Simulation summary

Crystal, Symmetry, System, Functional, Remark, Result
(100) tetragonal CaZn₂GaAl surface, "I4̄m2, No. 119", 4.1 Å film, r²SCAN, -, ⟨d_NN⟩ 2.601 Å; separation of the film's two opposite outermost atomic planes 2.453 Å; separation of the closest pair of atoms 2.443 Å
BiCrS3, P-1, "Sn substituting for Bi, 1 in 6", r²SCAN, doubtful: it includes the strain energy of another functional's geometry, substitution energy -0.1 eV
tetragonal LiCu₂TaSe₄, "P4̄2m, No. 111", "substitutional W on the Ta site, 1 in 4", r²SCAN, -, "length of lattice vector a 5.647 Å; unit cell dimension c 6.239 Å; doped-site bond distance d_avg, averaged over the 4 nearest neighbours 2.412 Å; lattice volume change on a per-atom basis -0.703 %"
tetragonal Ba₂Pt₃PdGe₄, "P4̄m2, No. 115", "neutral Ba vacancy, 30-atom cell, from the pure elements", PET-OMat-S (machine-learned potential), -, formation energy E_f 3.0 eV